Computed values

Formula	Symmetry	Case	Method	Density of states within about 0.2 eV of the Fermi level [states/eV per atom]	Mean Fermi velocity [10⁵ m/s]	Energy relative to the unstrained cell [meV/atom]	Mean in-plane stress, positive in tension [GPa]
CuTi	#129	(001) plane strained biaxially by -4.5%, remaining dimensions unchanged	DFT-LDA	0.524	4.504	65.25	-18.95